First-principles data

Within PET-OMat-S (machine-learned potential), Li3CrH6 (space group C2/m, No. 12) is found to have a softest optical mode frequency at q = 0 (negative if unstable) of 58.87 cm^-1. Ni4Cd3Al (space group I4/mmm) was studied in HSE06, where its softest optical mode frequency at q = 0 (negative if unstable) equals 78.10 cm^-1. ordered K2CuP0.5Sb0.5 (space group Amm2, No. 38) was studied in r2SCAN, where its softest optical mode frequency at q = 0 (negative if unstable) equals 61.97 cm^-1. Fe2NiSn (space group P4/mmm, No. 123) was studied in MACE-MPA-0 (machine-learned potential), where its softest optical mode frequency at q = 0 (negative if unstable) equals 100.6 cm^-1. Within MACE-MPA-0 (machine-learned potential), LuScTa2O8 (space group P2, No. 3) is found to have a softest optical mode frequency at q = 0 (negative if unstable) of 94.54 cm^-1. ZrScTi2Ni8Ga4 (space group I4/mmm, No. 139) was studied in PET-OMat-S (machine-learned potential), where its softest optical mode frequency at q = 0 (negative if unstable) equals 65.49 cm^-1. Within PET-OMat-S (machine-learned potential), In4GaN5 (space group I-4) is found to have a softest optical mode frequency at q = 0 (negative if unstable) of 119.2 cm^-1. ordered Ga0.5Al0.5P (space group P3m1, No. 156) (+2% biaxial strain in the (0001) plane, other dimensions held) was studied in PBEsol, where its softest optical mode frequency at q = 0 (negative if unstable) equals 89.43 cm^-1. Within PET-OMat-S (machine-learned potential), TaCu2 (space group Immm, No. 71) (remark: doubtful: it relaxed to a cell whose proportions differ from the given one's by over 8%) is found to have a softest optical mode frequency at q = 0 (negative if unstable) of 128.8 cm^-1. Within PBEsol, Tl3AsS3 (space group R3m, No. 160) (+0.8% biaxial strain in the (0001) plane) is found to have a softest optical mode frequency at q = 0 (negative if unstable) of 20.66 cm^-1. Within MACE-MPA-0 (machine-learned potential), SrAg3 (space group Pmmn) is found to have a softest optical mode frequency at q = 0 (negative if unstable) of 55.82 cm^-1. Within r2SCAN+D3(BJ), carbon bisulfide (space group P4_2/mnm, No. 136) (at 1 GPa) is found to have a softest optical mode frequency at q = 0 (negative if unstable) of 71.45 cm^-1.